Those unreacted O-H bonds that were held in place (1 per cell) around the step O-H* + HfCl4 → O-HfCl3* + HCl on hydroxylated monoclinic HfO2(001), with 7.6 bridging OH per nm² (1.1 nm² cell) was studied in finite-field PBEsol (remark: not checked against measurements; each bond is taken as a local mode), where its summed infrared intensity of their stretches (before the step, field normal to the surface) equals 2 km/mol.
Within HSE06 on r²SCAN geometries, an O atom (bonded to 1 In and 2 Ga; 3.96 Å from the defect) at an O vacancy holding two H (charge 0; as two H on metals; the missing O was bonded to 2 In and 1 Ga; nearest metals Ga at 1.7 Å, In at 2.2 Å, In at 2.2 Å, In at 3.6 Å and Ga at 3.7 Å) in amorphous indium-gallium oxide (1:1 In:Ga) (remark: such values missed their lab check; a learned potential made the glass) is found to have a quadrupole coupling C_Q of ¹⁷O of 5.32 MHz.
The band of the in-plane vibration of H bonded to three Rh (the lower in wavenumber of 2 such; one mode per cell) at the reacting site after the step H2O → OH* + H* (H2O dissociates at a bond to H) on bare Rh(111) (1.0 nm² cell) was studied in rev-vdW-DF2 (remark: such values missed their lab check in r2SCAN+rVV10; the product may have lower forms), where its harmonic wavenumber equals 714 cm-1.
Within PBEsol, the band of the O-H stretch of OH bonded to two Zn (one mode per cell) at the reacting site before the step O-H* + O-ZnEt* → (O)2Zn* + C2H6 (earlier: ZnEt2 binds at O-H and loses Et as C2H6) on amorphous InGaZnO4 surface with 6.9 OH groups per nm² (A_cell = 1.2 nm²) (remark: not checked against measurements; one small patch, and a learned potential made the glass) is found to have an infrared intensity (per cell, field normal to the surface) of 10 km/mol.
Within r²SCAN+rVV10, one H2 molecule in amorphous MgAl2O4 (at one cell's lowest site, centred 2.34 Å from the nearest atom of the undisturbed glass, closest contact H to O 2.23 Å, at rest) (remark: a learned potential made the glass) is found to have a Bader charge of the molecule of -0.02 e, a bond length in the molecule of 0.753 Å, a largest displacement of an atom of the glass of 0.06 Å and a strain energy of the glass of 0.03 eV.
An O vacancy (charge +2) in amorphous In-Ga-Zn-O (In:Ga:Zn = 10:1:1) was studied in r2SCAN (remark: not checked against measurements; a learned potential made the glass; with the core hole its sign may differ; some sites aren't minima in HSE06; some sites include a lasting rearrangement of the glass), where its scatter (1σ) of the initial-state O 1s binding-energy shift (among 33 sites, each averaged over the O within 4 Å of the defect, relative to the same atoms without it) equals 0.11 eV.
Within r2SCAN, an O atom (bonded to 4 Zn; 3.79 Å from the defect) at interstitial H (charge -1; as a hydroxyl; nearest metals Zn at 2.3 Å, Zn at 2.3 Å, Zn at 2.4 Å, Zn at 2.4 Å and Zn at 2.5 Å) in amorphous gallium-zinc oxide (1:5 Ga:Zn) (remark: such values missed their lab check; a learned potential made the glass; it may ionize in a larger cell; metals trap two of the electrons, and in HSE06 such forms are almost never as stable as charge +1; includes a lasting rearrangement of the glass) is found to have a quadrupole coupling C_Q of ¹⁷O of 1.48 MHz and a field-gradient asymmetry η of 0.79.
A defect pair of a Be dopant on a Ga site and a vacancy on the As sublattice (Be_Ga–V_As) in ZB GaAs (μ_tot(q = +2) = 0 μB, μ_tot(q = +1) = 1 μB) was studied in HISS (remark: one charge is never the lowest (negative U)), where its mass-weighted displacement ΔQ between the charge states (+2/+1) equals 4.68 amu^½ Å and its largest displacement of an atom between the charge states (+2/+1) equals 0.31 Å.
Within transition-state theory on r²SCAN+rVV10, one triplet O2 molecule in amorphous ZrSiO4 (at one cell's bottleneck, in a ring of 1 Zr, 5 Si and 6 O atoms, centred 1.55 Å from the nearest atom of the undisturbed glass, closest contact O to Zr 2.33 Å) (remark: not checked against measurements; a learned potential made the glass; the search can miss sites where the gas takes an electron or reacts; a lower path may be missing; uncertain by an order of magnitude or more; a real film may be far more permeable) is found to have a log10 of the permeability in mol/(m s Pa) (that cell's, dilute gas, 25 °C) of -50.3, a log10 of the permeability in mol/(m s Pa) (that cell's, dilute gas, 200 °C) of -37.6, a log10 of the permeability in mol/(m s Pa) (that cell's, dilute gas, 400 °C) of -31.1 and a log10 of the permeability in mol/(m s Pa) (that cell's, dilute gas, 900 °C) of -24.4.
Within r²SCAN+rVV10//rev-vdW-DF2, the reaction Cu(hfac)(cod)* + H* → Cu(cod)* + Hhfac* on Al/Cu-terminated θ-CuAl2(101) (Hhfac: hexafluoroacetylacetone (enol), cod: 1,5-cyclooctadiene, hfac: hexafluoroacetylacetonate) (remark: this method puts whole depositions too far uphill) is found to have a reaction energy (each species adsorbed separately) of 0.15 eV.
Within HSE06 on r²SCAN geometries, an O atom (bonded to 2 In and 1 Zn; to 2 In and 2 Zn without the defect; 3.47 Å from the defect) at an O vacancy with one H 2.0 Å away (charge -1; as H on metal; the missing O was bonded to 1 In and 3 Zn; the metals nearest to the vacant site are In at 1.6 Å, Zn at 1.9 Å, Zn at 2.1 Å, Zn at 2.6 Å and Zn at 3.3 Å) in amorphous In-Zn oxide (In:Zn = 1:1) (remark: such values missed their lab check; a learned potential made the glass; it may ionize in a larger cell; metals trap two of the electrons, and in HSE06 such forms are almost never as stable as charge +1) is found to have a quadrupole coupling C_Q of ¹⁷O of 4.76 MHz.
a lone Mn ad-atom on Re(0001) was studied in RPBE (remark: the same calculation in r2SCAN+rVV10 missed its lab check on metal adatoms), where its adsorption energy from the free atom (negative if bound) equals -2.905 eV.
Nb at the fcc Ir Σ5 (210)[001] symmetric tilt GB (one impurity atom per 0.83 nm²) was studied in r2SCAN (remark: only its sign was checked against measurements; the fracture surfaces are metastable), where its Rice-Wang change in the work of separation per solute atom (negative if embrittling) (solute at its most stable site on either fracture surface) equals -0.10 eV and its change in the work of separation per area (solute at its most stable site on either fracture surface) equals -0.02 J/m².
A Zn atom (bonded to 4 O; 2.90 Å from the defect) at interstitial H (charge +1; as a hydroxyl; nearest metals Zn at 2.4 Å, In at 2.7 Å, In at 2.7 Å, Zn at 2.9 Å and Zn at 3.0 Å) in amorphous In-Ga-Zn-O (In:Ga:Zn = 2:1:3) was studied in r2SCAN (remark: not checked against measurements; a learned potential made the glass; without the cell's charged background, about 0.2 eV higher per unit of positive charge; with the core hole its sign may differ), where its initial-state Zn 1s binding-energy shift (relative to its element's mean in the defect-free film) equals -0.03 eV and its initial-state Zn 1s binding-energy shift (relative to the same atom without the defect) equals 0.12 eV.
Within ωB97M(2) with measured sublimation enthalpies, the reaction Ru(cymene)(chd)(g) + 5 CH3CH2OH(g) → Ru(s) + 5 CH3CHO(g) + 8 C2H4(g) (chd: 1,3-cyclohexadiene, cymene: p-cymene) (remark: the same calculation in ωB97M-V missed its lab check) is found to have a reaction enthalpy at 298 K of 7.34 eV.
The reaction O-H* + SiH3(NiPr2) → O-SiH3* + HNiPr2 (first ligand exchange) on hydroxylated monoclinic ZrO2(001), with 7.5 bridging OH per nm² (lateral cell size 1.07 nm²) was studied in r²SCAN+rVV10 (remark: this method missed its lab check on barriers; other bonds change too; the saddle may be that of another motion), where its activation barrier (from an intermediate) equals 0.31 eV, its transition-state energy (relative to the separated reactants) equals -0.64 eV, its reverse barrier (from the adsorbed products) equals 0.91 eV and its overall barrier (largest rise from any state to a later one, desorption included) equals 0.78 eV.
Within HSE06 ΔSCF, a C atom (bonded to 1 C at 1.73 Å and 3 Si at 1.90 to 2.00 Å; bonded to the added C; 1.2 Å into the 4H-SiC from the interface) at C on Si's site (charge 0; 2.0 Å into the 4H-SiC from the interface) in a stack of SiO2/4H-SiC(1-100) (remark: atoms' shifts narrowly missed their lab check; one small model of the interface) is found to have a core-level C 1s binding-energy shift (relative to the same atom without the defect) of 0.60 eV.
Within r2SCAN, Ba-doped monoclinic Hf0.5Zr0.5O2 (P21/c) with Ba on 6.25% of cation sites and charge-compensating vacancies on 3.12% of O sites (εxx = εyy = 0% referred to the polar phase's (001) plane, this phase's own lowest-energy orientation, one SQS realization, Hf15Zr15Ba2O62) (remark: not checked against measurements) is found to have a shortest edge of the pseudocubic cell of 5.051 Å, a middle edge of the pseudocubic cell of 5.313 Å and a longest edge of the pseudocubic cell of 5.313 Å.
A Zn atom (bonded to 4 O; 3.39 Å from the defect) at an O vacancy (charge +2; the missing O was bonded to 3 In; nearest metals In at 2.3 Å, In at 2.5 Å, In at 2.8 Å, In at 3.0 Å and In at 3.1 Å) in amorphous In-Ga-Zn oxide (In:Ga:Zn = 4:1:1) was studied in LAK on r²SCAN geometries (remark: such values missed their lab check; a learned potential made the glass), where its quadrupole coupling C_Q of ⁶⁷Zn equals -25.8 MHz.
the reaction Ru(CO)4* → Ru(CO)3* + CO* on Al-terminated RuAl(100) precovered with 1.9 CH3CH(CH2)CH3 per nm² (lateral cell area: 1.07 nm²) was studied in rev-vdW-DF2 (remark: this method missed its lab check on clean surfaces' barriers; an adsorbed state may be short-lived; it may split as it lands; the top lies below the separated reactants or products), where its activation barrier from the adsorbed reactant equals -0.03 eV.
Within rev-vdW-DF2, the W(110) surface reaction step Al(CH3)3(s) + WBr5(s) → Al(CH3)3Br(s) + WBr4(s), with (s) denoting an adsorbed surface species (remark: this method puts whole depositions too far uphill; a bond is so stretched that an adsorbate may be little more than its pieces) is found to have a reaction energy (each species adsorbed separately) of -1.19 eV.
Within RPBE, an intact Al–O bond near the interface of non-crystalline Al2O3 on a monolayer of MoS2 (2.1 Å into the amorphous Al2O3 from interface 1, total charge 0, reaction: Al-O + H2 → Al-H + H-O) (remark: one path at one site in one model; may include a change elsewhere in the stack; not checked against measurements) is found to have an energy of the initial state relative to the neutral site alone and H2 in the gas of 1.28 eV and an energy of the transition state relative to the neutral site alone and H2 in the gas of 2.89 eV.
the gas-phase protolysis TaH3Cp2 + N2H4 → TaH3(NH2NH)Cp + CpH was studied in transition-state theory with Eckart tunneling on r²SCAN-D4//ωB97X-D3(BJ) (remark: the same calculation in ωB97M-V missed its lab check on rates), where its log10 of the rate constant in cm³ molecule⁻¹ s⁻¹ (100 °C, high-pressure limit) equals -29.9, its log10 of the rate constant in cm³ molecule⁻¹ s⁻¹ (200 °C, high-pressure limit) equals -26.7, its log10 of the rate constant in cm³ molecule⁻¹ s⁻¹ (300 °C, high-pressure limit) equals -24.5 and its log10 of the rate constant in cm³ molecule⁻¹ s⁻¹ (400 °C, high-pressure limit) equals -23.0.
the reaction SiH3CH3* → SiH2CH3* + H* on Si-terminated TaSi2(10-12) precovered with 6.5 I per nm² (1.53 nm² cell) was studied in rev-vdW-DF2 (remark: not checked against measurements; the surface itself rearranges; an adsorbed state may be short-lived; the search may have missed a lower arrangement of the layer), where its reaction energy (each species adsorbed separately) equals 0.51 eV.